When Fe2Co2Al3Si (space group P4/mmm) (uniaxially strained by +2% along [001]) is calculated with MS-PBEl, the magnetization M is 0.20 μB/atom.
When C8H5ClP4 (space group P-1) is calculated with r2SCAN+D3(BJ), the volume is 13.7 Å³/atom.